Calculated properties

Formula & Symmetry & Case & Functional & Remark & Result \\
\hline
monoclinic ZrO2 & P21/c & N on O's site next to Ti on Zr's site, charge 0, spin 1/2, on the O site with 3 Zr at a mean 2.09 Å, about C1 symmetry, nucleus: Ti with 6 O at 1.86 to 2.35 Å and 1 N at 1.96 Å, part of the defect, 1.96 Å from the atom with the most spin & r2SCAN on HSE06 geometries & this charge is never the stable one & spin-up minus spin-down electron count in the atom's Voronoi cell -0.030 electrons \\
4H-SiC & P6$_{3}$mc, hexagonal & P$_{C}$–Ti$_{Si}$ complex, on the quasi-cubic site of C and the quasi-cubic site of Si, net spin 0 μB at charge +1 and 1 μB at charge 0 & HISS & such values missed their lab check & vertical emission energy for radiative capture of an electron by the defect in charge state +1 0.78 eV; Franck-Condon photoionization energy for electron release from charge 0 1.65 eV; E$_{em}$ for hole capture at q = 0 (vertical, if radiative) 2.03 eV; vertical absorption energy for exciting a valence band electron to the defect at charge +1 2.90 eV \\
α-cristobalite SiO2(101) with 4.9 single silanols per nm² & - & band of the Si-O stretch of OH bonded to Si and Zr (one mode per cell) at the reacting site after the step O-SiMe3* + ZrCl4 → O-ZrCl3* + SiMe3Cl (earlier: SiMe3(NMe2) binds at O-H and loses NMe2 as HNMe2), 1.6 nm² cell & DFT-PBEsol & not checked against measurements; the product may have lower forms; less sure, as it couples to atoms that were held & IR intensity per cell with the field normal to the surface 21 km/mol \\
α-AlF$_{3}$(01-12), 5c site & - & reaction Al* + 3 F* + Hdmae(g) → Al vacancy + AlF2(dmae)(g) + HF(g) (dmae = 2-dimethylaminoethoxide) at a top Al atom (originally bonded to 5 F), cell area 1.92 nm² & r2SCAN+rVV10 & this method missed its lab check on which materials etch & net reaction energy per atom removed 4.78 eV \\
wurtzite AlN & - & Li$_{Al}$–Si$_{Al}$ complex, charge-state-specific ground-state geometry & DD-r2SCAN & not checked against measurements & algebraically smallest eigenvalue of P$_{ij}$, the elastic dipole tensor, in the 0 charge state (positive if the crystal expands) -3.5 eV; intermediate eigenvalue of the elastic dipole tensor in charge state 0 (positive for lattice expansion) 0.4 eV; largest principal value of the elastic dipole tensor in charge state 0 (positive for lattice expansion) 2.2 eV \\
rutile SnO$_{2}$ & P4$_{2}$/mnm, tetragonal & N$_{O}$, μ$_{tot}$(q = +5) = 0 μB, μ$_{tot}$(q = +4) = 1 μB & DFT-HSE06 & it has rearranged away from the named sites; the same atoms are lower as another defect; an unsure charge correction; from an extrapolated curve; such barriers missed their lab check, and real ones can be far lower & electron capture barrier E$_{b}$ (classical, CCD, initial charge state q = +5) 0.16 eV \\
amorphous indium zinc oxide with an atomic In:Zn ratio of 1:3 & - & O atom (bonded to 2 In and 1 Zn; 2.90 Å from the defect) at an O vacancy holding one H (charge +1; as H on metal; the missing O was bonded to 4 Zn; nearest metals Zn at 1.9 Å, Zn at 2.0 Å, Zn at 2.1 Å, Zn at 2.7 Å and Zn at 3.4 Å) & DFT-r2SCAN & such values missed their lab check; a learned potential made the glass & ¹⁷O C_Q 4.22 MHz; η (EFG) 0.43 \\
Al$_{7}$InN$_{8}$ & Cm, monoclinic & Cd$_{Al}$, ordered alloy, Wyckoff position 2a, coordinated by 4 N at an average distance of 1.91 Å & DFT-HSE06 & - & nearest-neighbour Cd–N distance, charge state +1 2.12 Å; off-center displacement of Cd (charge state +1) 0.10 Å \\
amorphous-phase Ga$_{2}$O$_{3}$ & - & Ga atom (bonded to 5 O; to 4 O without the defect; 3.64 Å from the defect) at an O vacancy (charge 0; the missing O was bonded to 3 Ga; nearest metals Ga at 1.4 Å, Ga at 1.7 Å, Ga at 2.3 Å, Ga at 3.3 Å and Ga at 3.4 Å) & HSE06 on r2SCAN geometries & such values missed their lab check; a learned potential made the glass; includes a lasting rearrangement of the glass & ⁷¹Ga QCC (C_Q) -24.7 MHz \\
amorphous indium gallium zinc oxide with an atomic ratio of In:Ga:Zn = 2:1:3 & - & In atom (bonded to 6 O; 3.39 Å from the defect) at an O vacancy (charge +2; the missing O was bonded to 2 In and 2 Zn; nearest metals Zn at 1.8 Å, In at 2.6 Å, Zn at 2.6 Å, In at 2.7 Å and In at 3.4 Å) & HSE06 on r2SCAN geometries & such values missed their lab check, which had only other elements; a learned potential made the glass; includes a lasting rearrangement of the glass & ¹¹⁵In nuclear quadrupole coupling constant (C_Q) -116 MHz \\
AlCpCl2* → AlCpCl* + Cl* on the Al/Ru-terminated RuAl(110) surface & - & - & harmonic transition-state theory on rev-vdW-DF2 & this method missed its lab check on barriers & base-10 logarithm of the reactive sticking coefficient at 300 °C 0.0 \\
amorphous indium gallium zinc oxide with an atomic ratio of In:Ga:Zn = 1:4:1 & - & Zn atom (bonded to 4 O; 2.38 Å from the defect) at interstitial H (charge +1; as a hydroxyl; nearest metals Zn at 2.4 Å, Ga at 2.5 Å, Ga at 2.5 Å, In at 2.7 Å and In at 2.8 Å) & HSE06 on r2SCAN geometries & such values missed their lab check; a learned potential made the glass & ⁶⁷Zn quadrupole coupling C_Q (eQV_zz/h) -15.4 MHz \\